- CaMg5Sn6 in C2/m, (010) surface, 7.2 Å film: HSE06 calculated band gap 0.00 eV